When a C atom (in C4H12N2Sn; bonded to 3 H and N; one of 4 alike) of the adsorbed product of the step O-H* + O-Sn(NMe2)3* → (O)2Sn(NMe2)2* + HNMe2 (earlier: Sn(NMe2)4 binds at O-H and loses NMe2 as HNMe2) on hydroxylated (-111) face of monoclinic-phase HfO2 bearing 2.3 terminal and 2.3 bridging OH groups per square nanometer (surface coverage 0.76 nm⁻²) is calculated with PBEsol ΔSCF on r2SCAN+rVV10 geometries (remark: not checked against measurements; the product may have lower forms), the XPS chemical shift of C 1s relative to carbon bonded to 3 H and N in gaseous tetrakis(dimethylamino)tin is -0.45 eV.